Simulation summary

amorphous SiO$_2$ surface bearing 4.1 OH groups per nm², reaction [C4H7O2]* + Ru(EtCp)2 → EtCp* + [C4H7O2]Ru(EtCp) (Ru(EtCp)2 = bis(ethylcyclopentadienyl)ruthenium) at a full inhibitor layer of butanoic acid (bound by nPrCOOH + OH* → C4H7O2* + H2O; 3.4 per nm²), surface cell area 1.45 nm², p = 10 Pa by transition-state theory on r2SCAN+rVV10 (remark: not checked against measurements; a higher saddle may lie on the way; from a constrained structure, not a true saddle; one patch of a glass that a learned potential made; the by-product is still bonded; the separated products may be too high; the slab has a lower form; with estimated vibrations) → log10(net TOF / s⁻¹) at 150 °C, without competing reactions -42.9, log10(net TOF / s⁻¹) at 250 °C, without competing reactions -35.4, log10(net TOF / s⁻¹) at 350 °C, without competing reactions -30.2